Simulation summary

2H-silver aluminium oxide, neutral Al-on-Ag antisite, 32-atom cell, from the pure elements
functional: PBEsol
energy of formation: -1.02 eV